| Compound | Space group | Functional | N(EF) [per eV per atom] |
|---|---|---|---|
| Au1 In2 Pd5 | Pbam | DFT (r2SCAN) | 0.34 |